According to DFT (r2SCAN), an O atom (bonded to 1 In, 1 Ga and 1 Zn; 2.68 Å from the defect) at an O vacancy (charge +2; the missing O was bonded to 1 In, 2 Ga and 1 Zn; nearest metals Ga at 2.1 Å, Ga at 2.2 Å, In at 2.5 Å, Zn at 2.8 Å and Ga at 3.7 Å) in low-density a-InGaZnO₄ (ρ = 5.53 g/cm³) (remark: not checked against measurements; a learned potential made the glass; without the cell's charged background, about 0.2 eV higher per unit of positive charge; with the core hole its sign may differ) has an initial-state O 1s binding-energy shift (relative to its element's mean in the defect-free film) of -0.02 eV and an initial-state O 1s binding-energy shift (relative to the same atom without the defect) of 0.10 eV.

At the r2SCAN+rVV10 level, acetone adsorbed on bare α-Al2O3(0001) (not dissociated, surface concentration 0.73E14 cm-2) shows a net Bader charge on the adsorbate of 0.01 e and a vacuum level shift on adsorption of -1.00 eV.

According to r2SCAN+rVV10, the reaction SiMe(NMe2)3 → C7H20N3Si* + H* (by C-H scission, on the surface's metal atoms; SiMe(NMe2)3 = tris(dimethylamino)(methyl)silane) on clean TiN(100) surface (supercell area of 1.16 nm²) has a C-H distance at the transition state (a bond that the reaction breaks) of 1.69 Å and a lower bound on the transition state's imaginary frequency of 982 cm-1.

According to transition-state theory on rev-vdW-DF2//r2SCAN+rVV10, the reaction AsH3(g) → AsH2* + H* (dissociative adsorption; AsH2 goes to the Si atom and H to the Sb atom) at the two atoms of one dimer (bare Si and bare Sb) on clean Si(001) 2×1 (surface supercell of 2.36 nm²) (remark: r2SCAN+rVV10 missed its lab check on barriers; a barrierless path may exist; a lower path may exist; the adsorbed state is at another site) has a log10 of the rate constant of crossing the barrier in s⁻¹ (from the adsorbed state, 400 °C) of 5.8, a log10 of the rate constant of crossing the barrier in s⁻¹ (from the adsorbed state, 600 °C) of 7.5, a log10 of the rate constant of crossing the barrier in s⁻¹ (from the adsorbed state, 800 °C) of 8.6 and a log10 of the rate constant of crossing the barrier in s⁻¹ (from the adsorbed state, 1000 °C) of 9.4.

According to r2SCAN+rVV10 on rescaled rev-vdW-DF2 geometries, a single P-for-Si substitution 4.6 Å deep in the Si/Ti-terminated C54-TiSi₂(131) slab (indices refer to a cell with a < b < c) (remark: the same calculation in rev-vdW-DF2 missed its lab check on pure metals) has a substitution energy (P taken from gaseous PH3 minus 3/2 H2, Si returned to solid Si) of -0.64 eV.

According to RPBE on rev-vdW-DF2 geometries, In adatom on a free-standing 1H-TaS₂ monolayer containing a single top-layer S vacancy (remark: not checked against measurements) has a barrier to pass through the sheet from where it lands (from above) of 4.41 eV and a barrier to pass through the sheet from where it lands (from below) of 4.59 eV.

According to harmonic transition-state theory on r2SCAN+rVV10//rev-vdW-DF2, CH₃CNHCH₂_ad → CH₃CNCH₂_ad + H_ad on δ-Ni₂Si (100) (Ni-terminated, axes b < a < c) (remark: the same calculation in rev-vdW-DF2 missed its lab check on barriers) has a log10 of the forward rate constant in s⁻¹ (200 °C) of 0.9, a log10 of the forward rate constant in s⁻¹ (300 °C) of 3.0, a log10 of the forward rate constant in s⁻¹ (400 °C) of 4.5 and a log10 of the backward rate constant in s⁻¹ (300 °C, per site at unit coverages) of 3.1.

According to hybrid DFT (HSE06), S on Se's site in free-standing monolayer 2H-MoSe2 has a most stable charge with Fermi level in mid gap of 0.00 e and an only stable charge of 0.00 e.

According to r2SCAN+rVV10, t-phase Hf₀.₅Zr₀.₅O₂ (space group P42/nmc) with 6.25 cation% Ti (no applied stress, one SQS realization with cell contents Hf₁₅Zr₁₅Ti₂O₆₄) has a mean Bader charge of Ti of 2.33 e, a mean Bader charge of Hf of 2.74 e, a mean Bader charge of Zr of 2.70 e and a mean Bader charge of O of -1.35 e.

At the DFT (r2SCAN) level, wurtzite GaN with Gd on 16.7% of the cation sites ((0001) film at +2% biaxial strain, one quasi-random Ga40Gd8N48 cell, uniform polarization reversal through the layered hexagonal structure) shows a spontaneous polarization (half the charge switched along c) of 111.9 μC/cm².

According to HSE06 + Boltzmann transport with a constant mean free path, Ni4 P2 Y1 (P4₂/mnm, no. 136) (crystal structure from r2SCAN) (remark: the same calculation in r2SCAN missed its lab check) has an apparent carrier density from the size of the mean Hall coefficient at 295 K of 1.32 ×10²² cm⁻³ and a Hall mobility at 295 K per nm of mean free path of 3.14 cm²/(V s).

According to HSE06 on r2SCAN geometries, an O atom (bonded to 1 Ga and 2 Zn; 3.39 Å from the defect) at an O vacancy holding one H (charge -1; as H on metal; the missing O was bonded to 4 Zn; nearest metals Zn at 1.4 Å, Zn at 1.6 Å, Zn at 1.8 Å, Zn at 2.2 Å and Zn at 3.6 Å) in a-Ga-Zn-O (cation ratio Ga:Zn = 1:5) (remark: such values missed their lab check; a learned potential made the glass; metals trap two of the electrons, and in HSE06 such forms are almost never as stable as charge +1) has a quadrupole coupling C_Q of ¹⁷O of 4.35 MHz.

At the r2SCAN+rVV10 level, polar orthorhombic (Pca21) ZrO2 with Ca on 3.12% of the cation sites and compensating vacancies on 1.56% of the O sites ((001) film at -2% biaxial strain, one quasi-random Zr31CaO63 cell, single domain, axis 1 the long one and 3 along the polarization as counted from fluorite) (remark: not checked against measurements) shows an elastic constant C44 of 87 GPa, an elastic constant C55 of 91 GPa and an elastic constant C66 of 131 GPa.

According to rev-vdW-DF2, TaCl₅/ε-TaN(101̄1) (N-terminated surface) has a shortest bond from adsorbate Ta to surface N of 1.95 Å, a shortest bond from adsorbate Ta to surface Ta of 3.17 Å, a shortest bond from adsorbate Cl to surface Ta of 2.53 Å and a longest Ta-Cl bond length within the adsorbate of 2.91 Å.

According to r2SCAN-D4//ωB97X-D3(BJ), dissociative electron capture by gaseous GeFCl₂ to give GeCl₂ + F⁻ (remark: not checked against measurements) has a thermochemical threshold energy at 0 K of 0.05 eV.

According to r2SCAN+rVV10, the reaction O-H* + MoCl5 → O-MoCl4* + HCl at a full inhibitor layer of (tert-butyl)(dimethylamino)dimethylsilane (bound by SiMe2(tBu)(NMe2) + H* → SiC6H15* + C2H7N; 2.1 per nm²) on amorphous SiO2 with 4.1 OH per nm² (1.45 nm² cell) (remark: one patch of a glass that a learned potential made; the slab has a lower form) has a reacting H-Cl distance at the transition state of 1.86 Å, a reacting Mo-O distance at the transition state of 1.97 Å, a reacting O-H distance at the transition state (shortest of 3) of 1.00 Å, a reacting O-H distance at the transition state (longest of 3) of 1.74 Å and a reacting Mo-Cl distance at the transition state of 2.47 Å.